Simulation summary

Within transition-state theory on HSE06-D3(BJ)//r²SCAN+rVV10, the etch step (*CH2)(*O)2SiF + HCl(g) → (*O)2SiClF + *CH3 (HCl breaking the Si-C back bond; CH2 in place of one of the site's O neighbours) on hydroxylated α-cristobalite SiO2(101) surface with a single-silanol density of 4.9 OH/nm² (simulation cell with a 1.63 nm² cross-section parallel to the surface) (remark: r2SCAN+rVV10 missed its lab check on barriers) is found to have a common logarithm of the reaction frequency per free site in s⁻¹ at 25 °C, gas supplied at 1 Torr of -30.4, a common logarithm of the reaction frequency per free site in s⁻¹ at 250 °C, gas supplied at 1 Torr of -16.2, a common logarithm of the reaction frequency per free site in s⁻¹ at 600 °C, gas supplied at 1 Torr of -8.6, a base-10 logarithm of the forward rate constant in s⁻¹ at 25 °C, with the adsorbed state as the initial state of -28.1, a base-10 logarithm of the forward rate constant in s⁻¹ at 250 °C, with the adsorbed state as the initial state of -10.8 and a base-10 logarithm of the forward rate constant in s⁻¹ at 600 °C, with the adsorbed state as the initial state of -1.6.

Cl_O in amorphous Ga-Zn oxide (Ga:Zn = 5:1) (site: O, original coordination: 3 Ga (1.83, 1.84, 1.92 Å), Fermi level: CBM, reference states: ½Cl2 and ½O2) was studied in HISS (remark: a learned potential made the glass; not checked against measurements; one site in one model), where its ΔE_f (charge +1) equals 4.40 eV.

Within PBEsol (partly with r²SCAN force constants) + T-matrix and Boltzmann transport, a manganese atom occupying a carbon lattice site in 4H-carborundum (4H, C(k) site, charge state +2, 3 unpaired electrons, off-center Mn resembling an interstitial-vacancy pair, free-carrier scattering neglected, defect concentration 1×10²⁰ cm⁻³, directionally averaged) (remark: the same calculation in r2SCAN missed its lab check on dopants that give free carriers; the defect's scattering is probably a little low; leaves out scattering by the defect's spin or reorientation; from a small supercell, whose images affect the defect strongly) is found to have a relative decrease in lattice thermal conductivity κ_L at room temperature of 70 % and an added lattice thermal resistivity Δ(1/κ_L) at room temperature of 5.5 m K/kW.

a pair of neutral Rb and Ba atoms in vacuum (for the lowest-energy unrestricted determinant found) was studied in scalar-relativistic r²SCAN, where its ⟨S²⟩ at 0.35 Å equals 0.77, its ⟨S²⟩ at 0.4 Å equals 3.76, its ⟨S²⟩ at 0.45 Å equals 0.75, its ⟨S²⟩ at 0.5 Å equals 0.76, its ⟨S²⟩ at 0.6 Å equals 1.90 and its ⟨S²⟩ at 0.7 Å equals 0.76.

the gas-phase reaction SiCl3N(C(CH3)(NCH3))(CH3) → SiCl3N(C(CH3)(N))(CH3) + CH3 was studied in r²SCAN+rVV10//PBE0-D3(BJ) (remark: not checked against measurements), where its ΔH_298K of reaction equals 328.8 kJ mol⁻¹.

titanium tin carbide MAX phase [P63/mmc, no. 194] (monocrystalline with (10-10) top facet, current flow along [-12-10], zero surface specularity) was studied in r²SCAN + a Boltzmann size-effect model (remark: not checked against measurements; its bulk resistivity comes from a calculation that missed its lab check), where its ρ(295 K) of a square wire, w = h = 5 nm equals 26.3 μΩ-cm, its ρ(295 K) of a square wire, w = h = 10 nm equals 18.5 μΩ-cm and its ρ(295 K) of a square wire, w = h = 20 nm equals 14.6 μΩ-cm.

Within LAK with a full core hole on r²SCAN geometries, an O atom (neighbours Ga at 1.85 Å (which has 5 O), In at 2.08 Å (5 O), In at 2.24 Å (6 O), Zn at 2.31 Å (5 O)) in non-crystalline In–Ga–Zn oxide with [In]:[Ga]:[Zn] = 2:1:2 (pristine, quenched model 2, 1 eV broadening, energies calibrated against the measured ZnO peak) (remark: such values missed their lab check; a learned potential made the glass) is found to have a photon energy at which the O K-edge absorption cross section first reaches 0.25 Mb of 531.76 eV, an E_centroid (O K-edge XAS, 528–548 eV) of 538.72 eV, an oxygen K-edge absorption peak energy (1st of 4 peaks) of 533.4 eV, an E_peak (O K-edge XAS, 2nd of 4 peaks) of 535.0 eV, an O K-edge absorption peak energy (3rd of 4 peaks) of 539.6 eV and an energy of the 4th of 4 peaks in the oxygen K-edge X-ray absorption spectrum of 546.6 eV.

Within ωB97M-V//PBE0-D3(BJ), the gas-phase reaction CH3CH(CH3)CH2CH(CH3)CH3 → CH3CH(CH2)CH3 + CH3CHCH3 is found to have a ΔH_298K of reaction of 361.2 kJ mol⁻¹.